DFT results

## CuAu-I ordered In0.5Ga0.5As (#115), In on the As site, alloy with ordered site occupancies, energetically preferred defect structure taken separately for each charge
HSE06 results
remark: the spin is unsure; not checked against measurements
variation in defect formation energy with Fermi level at the top of the valence band, charge state +2, isotropic volume change of -1.5%: 128 meV
variation in defect formation energy with Fermi level at the top of the valence band, charge state +2, isotropic volume change of +1.5%: -131 meV
change in defect formation energy at +2% biaxial strain in the (001) plane for charge state +2, with the Fermi level at the VBM: -281 meV
change in defect formation energy at +1% strain under uniaxial stress along [100] of the tetragonal cell for charge state +2, most favorable orientation, Fermi level at the VBM: -82 meV

## α-Al2O3 (R-3c), Ga on Al's site next to N on O's site, in its lowest form at each charge
HSE06 results
remark: the spin is unsure; not checked against measurements
variation in defect formation energy with Fermi level at the top of the valence band, charge state +1, isotropic volume change of -1.5%: 155 meV
variation in defect formation energy with Fermi level at the top of the valence band, charge state +1, isotropic volume change of +1.5%: -154 meV
change in defect formation energy at -2% biaxial strain in the (001) plane for charge state +1, with the Fermi level at the VBM: 524 meV
change in defect formation energy at +2% biaxial strain in the (001) plane for charge state +1, with the Fermi level at the VBM: -316 meV
formation enthalpy change of the defect in charge state +1 with uniaxial loading along [100] to -1% strain, preferred orientation, Fermi energy at the valence-band edge: 63 meV
formation enthalpy change of the defect in charge state +1 with uniaxial loading along [100] to +1% strain, preferred orientation, Fermi energy at the valence-band edge: -81 meV

## C (Fd-3m), S on C's site next to interstitial C, in its lowest form at each charge
HSE06 results
variation in defect formation energy with Fermi level at the top of the valence band, charge state +1, isotropic volume change of -1.5%: 735 meV
variation in defect formation energy with Fermi level at the top of the valence band, charge state +1, isotropic volume change of +1.5%: -716 meV
change in defect formation energy at -2% biaxial strain in the (001) plane, most favorable orientation, charge state +1, Fermi level at the VBM: 1272 meV
change in defect formation energy at +2% biaxial strain in the (001) plane, most favorable orientation, charge state +1, Fermi level at the VBM: -1882 meV
formation enthalpy change of the defect in charge state +1 with uniaxial loading along [110] to -1% strain, preferred orientation, Fermi energy at the valence-band edge: 275 meV
formation enthalpy change of the defect in charge state +1 with uniaxial loading along [110] to +1% strain, preferred orientation, Fermi energy at the valence-band edge: -502 meV

## gallium nitride (GaN), Be–F complex (Be_{Ga}–F_{N}), ground-state structure at each charge state q
HSE06 results
remark: not checked against measurements
variation in defect formation energy with Fermi level at the top of the valence band, charge state -1, isotropic volume change of -1.5%: -43 meV
variation in defect formation energy with Fermi level at the top of the valence band, charge state -1, isotropic volume change of +1.5%: 31 meV
change in defect formation energy at -2% biaxial strain in the (001) plane for charge state -1, with the Fermi level at the VBM: -178 meV
formation enthalpy change of the defect in charge state -1 with uniaxial loading along [100] to -1% strain, preferred orientation, Fermi energy at the valence-band edge: -194 meV
formation enthalpy change of the defect in charge state -1 with uniaxial loading along [100] to +1% strain, preferred orientation, Fermi energy at the valence-band edge: -86 meV

## β-gallium oxide, Hf–Zn complex (Hf_{Ga}–Zn_{Ga}), ground-state structure at each charge state q
HSE06 results
remark: the supercell may bias an open shell's anisotropy; not checked against measurements
variation in defect formation energy with Fermi level at the top of the valence band, charge state +1, isotropic volume change of -1.5%: 203 meV
variation in defect formation energy with Fermi level at the top of the valence band, charge state +1, isotropic volume change of +1.5%: -200 meV
change in defect formation energy at -2% biaxial strain in the (001) plane for charge state +1, with the Fermi level at the VBM: 452 meV
change in defect formation energy at +2% biaxial strain in the (001) plane for charge state +1, with the Fermi level at the VBM: -393 meV
strain-induced shift in formation energy for charge state q = +1 with EF at the valence band maximum, uniaxial stress along [100], ε = -1%: 77 meV
strain-induced shift in formation energy for charge state q = +1 with EF at the valence band maximum, uniaxial stress along [100], ε = +1%: -75 meV

## aluminum nitride (AlN), Li–Si complex (Li_{Al}–Si_{Al}), ground-state structure at each charge state q
HSE06 results
remark: not checked against measurements
variation in defect formation energy with Fermi level at the top of the valence band, charge state -1, isotropic volume change of -1.5%: -16 meV
variation in defect formation energy with Fermi level at the top of the valence band, charge state -1, isotropic volume change of +1.5%: 7 meV
change in defect formation energy at -2% biaxial strain in the (001) plane for charge state -1, with the Fermi level at the VBM: 168 meV
change in defect formation energy at +2% biaxial strain in the (001) plane for charge state -1, with the Fermi level at the VBM: -248 meV
formation enthalpy change of the defect in charge state -1 with uniaxial loading along [100] to -1% strain, preferred orientation, Fermi energy at the valence-band edge: 30 meV
formation enthalpy change of the defect in charge state -1 with uniaxial loading along [100] to +1% strain, preferred orientation, Fermi energy at the valence-band edge: -56 meV

## hafnium silicate (HfSiO4) (#141), P–vacancy complex (P_{Si}–V_{Hf}), ground-state structure at each charge state q
HSE06 results
remark: not checked against measurements
variation in defect formation energy with Fermi level at the top of the valence band, charge state -3, isotropic volume change of -1.5%: 164 meV
variation in defect formation energy with Fermi level at the top of the valence band, charge state -3, isotropic volume change of +1.5%: -211 meV
change in defect formation energy at -2% biaxial strain in the (001) plane for charge state -3, with the Fermi level at the VBM: 154 meV
change in defect formation energy at +2% biaxial strain in the (001) plane for charge state -3, with the Fermi level at the VBM: -447 meV
formation enthalpy change of the defect in charge state -3 with uniaxial loading along [100] to -1% strain, preferred orientation, Fermi energy at the valence-band edge: 29 meV
formation enthalpy change of the defect in charge state -3 with uniaxial loading along [100] to +1% strain, preferred orientation, Fermi energy at the valence-band edge: -117 meV

## zinc-blende GaAs (F-43m), Se on As's site next to a vacancy of Ga, in its lowest form at each charge
HSE06 results
variation in defect formation energy with Fermi level at the top of the valence band, charge state -2, isotropic volume change of -1.5%: -96 meV
variation in defect formation energy with Fermi level at the top of the valence band, charge state -2, isotropic volume change of +1.5%: 78 meV
change in defect formation energy at -2% biaxial strain in the (001) plane, most favorable orientation, charge state -2, Fermi level at the VBM: -340 meV
change in defect formation energy at +2% biaxial strain in the (001) plane, most favorable orientation, charge state -2, Fermi level at the VBM: -186 meV
formation enthalpy change of the defect in charge state -2 with uniaxial loading along [110] to -1% strain, preferred orientation, Fermi energy at the valence-band edge: -159 meV
formation enthalpy change of the defect in charge state -2 with uniaxial loading along [110] to +1% strain, preferred orientation, Fermi energy at the valence-band edge: -43 meV

## 4H-silicon carbide (#186), C–Ti complex (C_{Si}–Ti_{Si}), ground-state structure at each charge state q
HSE06 results
remark: not checked against measurements
variation in defect formation energy with Fermi level at the top of the valence band, charge state -1, isotropic volume change of -1.5%: -72 meV
variation in defect formation energy with Fermi level at the top of the valence band, charge state -1, isotropic volume change of +1.5%: 66 meV
change in defect formation energy at -2% biaxial strain in the (001) plane for charge state -1, with the Fermi level at the VBM: -155 meV
change in defect formation energy at +2% biaxial strain in the (001) plane for charge state -1, with the Fermi level at the VBM: -88 meV
formation enthalpy change of the defect in charge state -1 with uniaxial loading along [100] to -1% strain, preferred orientation, Fermi energy at the valence-band edge: -107 meV
formation enthalpy change of the defect in charge state -1 with uniaxial loading along [100] to +1% strain, preferred orientation, Fermi energy at the valence-band edge: -78 meV

## monoclinic HfO2 (P21/c), Ta on Hf's site next to interstitial H, in its lowest form at each charge
HSE06 results
remark: not checked against measurements
formation energy relative to the unstrained crystal at -1.5% hydrostatic volume strain, defect charge 0: -39 meV
formation energy relative to the unstrained crystal at +1.5% hydrostatic volume strain, defect charge 0: 44 meV
formation energy at -2% (001) biaxial strain relative to the unstrained crystal, q = 0: 50 meV
formation energy at +2% (001) biaxial strain relative to the unstrained crystal, q = 0: -36 meV
ΔE^f (q = 0, σ ∥ [100], ε = -1%): -4 meV
ΔE^f (q = 0, σ ∥ [100], ε = +1%): 2 meV

## ordered Hf0.5Zr0.5O2 (#7), F–Y complex (F_{O}–Y_{Zr}), alloy with ordered site occupancies, energetically preferred defect structure taken separately for each charge
HSE06 results
remark: not checked against measurements
variation in defect formation energy with Fermi level at the top of the valence band, charge state -2, isotropic volume change of -1.5%: 216 meV
variation in defect formation energy with Fermi level at the top of the valence band, charge state -2, isotropic volume change of +1.5%: -198 meV
change in defect formation energy at -2% biaxial strain in the (001) plane for charge state -2, with the Fermi level at the VBM: 154 meV
change in defect formation energy at +2% biaxial strain in the (001) plane for charge state -2, with the Fermi level at the VBM: -150 meV
strain-induced shift in formation energy for charge state q = -2 with EF at the valence band maximum, uniaxial stress along [100], ε = -1%: -14 meV
strain-induced shift in formation energy for charge state q = -2 with EF at the valence band maximum, uniaxial stress along [100], ε = +1%: 15 meV

## bixbyite indium oxide, Al–Mo complex (Al_{In}–Mo_{In}), ground-state structure at each charge state q
HSE06 results
remark: the supercell may bias an open shell's anisotropy; not checked against measurements
variation in defect formation energy with Fermi level at the top of the valence band, charge state +1, isotropic volume change of -1.5%: -254 meV
variation in defect formation energy with Fermi level at the top of the valence band, charge state +1, isotropic volume change of +1.5%: 242 meV
change in defect formation energy at -2% biaxial strain in the (001) plane, most favorable orientation, charge state +1, Fermi level at the VBM: -343 meV
formation enthalpy change of the defect in charge state +1 with uniaxial loading along [110] to -1% strain, preferred orientation, Fermi energy at the valence-band edge: -78 meV
formation enthalpy change of the defect in charge state +1 with uniaxial loading along [110] to +1% strain, preferred orientation, Fermi energy at the valence-band edge: 42 meV

## wurtzite beryllium oxide (#186), F–Li complex (F_{O}–Li_{Be}), ground-state structure at each charge state q
HSE06 results
remark: not checked against measurements
variation in defect formation energy with Fermi level at the top of the valence band, charge state +1, isotropic volume change of -1.5%: 138 meV
variation in defect formation energy with Fermi level at the top of the valence band, charge state +1, isotropic volume change of +1.5%: -142 meV
change in defect formation energy at -2% biaxial strain in the (001) plane for charge state +1, with the Fermi level at the VBM: 392 meV
change in defect formation energy at +2% biaxial strain in the (001) plane for charge state +1, with the Fermi level at the VBM: -322 meV
formation enthalpy change of the defect in charge state +1 with uniaxial loading along [100] to -1% strain, preferred orientation, Fermi energy at the valence-band edge: 66 meV
formation enthalpy change of the defect in charge state +1 with uniaxial loading along [100] to +1% strain, preferred orientation, Fermi energy at the valence-band edge: -65 meV

## MgO (Fm-3m), B on Mg's site next to Na on Mg's site, in its lowest form at each charge
HSE06 results
remark: the supercell may bias an open shell's anisotropy; not checked against measurements
variation in defect formation energy with Fermi level at the top of the valence band, charge state -1, isotropic volume change of -1.5%: 107 meV
variation in defect formation energy with Fermi level at the top of the valence band, charge state -1, isotropic volume change of +1.5%: -113 meV
change in defect formation energy at -2% biaxial strain in the (001) plane, most favorable orientation, charge state -1, Fermi level at the VBM: 110 meV
formation enthalpy change of the defect in charge state -1 with uniaxial loading along [110] to -1% strain, preferred orientation, Fermi energy at the valence-band edge: -35 meV
formation enthalpy change of the defect in charge state -1 with uniaxial loading along [110] to +1% strain, preferred orientation, Fermi energy at the valence-band edge: -137 meV

## alpha-quartz GeO2 (P3121), Hf on Ge's site next to a vacancy of O, in its lowest form at each charge
HSE06 results
remark: not checked against measurements
variation in defect formation energy with Fermi level at the top of the valence band, charge state +2, isotropic volume change of -1.5%: 20 meV
variation in defect formation energy with Fermi level at the top of the valence band, charge state +2, isotropic volume change of +1.5%: -15 meV
change in defect formation energy at -2% biaxial strain in the (001) plane for charge state +2, with the Fermi level at the VBM: 3 meV
change in defect formation energy at +2% biaxial strain in the (001) plane for charge state +2, with the Fermi level at the VBM: 45 meV
formation enthalpy change of the defect in charge state +2 with uniaxial loading along [100] to -1% strain, preferred orientation, Fermi energy at the valence-band edge: -12 meV
formation enthalpy change of the defect in charge state +2 with uniaxial loading along [100] to +1% strain, preferred orientation, Fermi energy at the valence-band edge: 9 meV

## bixbyite yttrium oxide, Zr–vacancy complex (Zr_{Y}–V_{O}), ground-state structure at each charge state q
HSE06 results
remark: the supercell may bias an open shell's anisotropy; not checked against measurements
formation energy relative to the unstrained crystal at -1.5% hydrostatic volume strain, defect charge 0: -46 meV
formation energy relative to the unstrained crystal at +1.5% hydrostatic volume strain, defect charge 0: 39 meV
formation energy relative to the unstrained crystal at -2% biaxial strain in the (001) plane, most stable orientation, defect charge 0: -78 meV
formation energy relative to the unstrained crystal at +2% biaxial strain in the (001) plane, most stable orientation, defect charge 0: 39 meV
formation energy at -1% strain under [110] uniaxial stress relative to the unstrained crystal, charge state 0, energetically most favourable orientation: -38 meV
formation energy at +1% strain under [110] uniaxial stress relative to the unstrained crystal, charge state 0, energetically most favourable orientation: -12 meV

## zinc telluride (ZnTe), Bi-on-Zn substitution, ground-state structure at each charge state q
HSE06 results
remark: not checked against measurements
variation in defect formation energy with Fermi level at the top of the valence band, charge state +1, isotropic volume change of -1.5%: 144 meV
variation in defect formation energy with Fermi level at the top of the valence band, charge state +1, isotropic volume change of +1.5%: -138 meV
change in defect formation energy at -2% biaxial strain in the (001) plane, most favorable orientation, charge state +1, Fermi level at the VBM: 230 meV
change in defect formation energy at +2% biaxial strain in the (001) plane, most favorable orientation, charge state +1, Fermi level at the VBM: -80 meV
formation enthalpy change of the defect in charge state +1 with uniaxial loading along [110] to -1% strain, preferred orientation, Fermi energy at the valence-band edge: 88 meV
formation enthalpy change of the defect in charge state +1 with uniaxial loading along [110] to +1% strain, preferred orientation, Fermi energy at the valence-band edge: -21 meV